rev-vdW-DF2 gives solid Ru(C5H7O3)3 (C5H7O3 has SMILES COC(=O)C=C(C)[O-]) (molecular crystal, space group P-1, 2 formula units per primitive cell, hypothetical packing copied from the Al analogue) a mean Ru–O bond distance of 2.015 Å, a smallest intermolecular O–H separation of 2.31 Å, a min. intermol. H-H dist. of 2.16 Å and a min. intermol. C-C dist. of 3.42 Å.
rev-vdW-DF2 predicts that solid Ru(C10H14)(acac)2 (C10H14 has SMILES CC1=CCC2C=CCC1C2) (molecular solid, P21/c, 4 f.u. per primitive cell) has a mean Ru–O bond distance of 2.078 Å, a mean Ru–C bond distance of 2.203 Å, a min. intermol. H-H dist. of 2.03 Å, a smallest intermolecular C–H separation of 2.63 Å and a smallest intermolecular O–H separation of 2.46 Å.